Calculated properties

Formula	Symmetry	System	Functional	Surface energy σ [J/m2]
K5H3F2	C2/m	(110) surface plane, 14.6 Å film	r²SCAN	0.5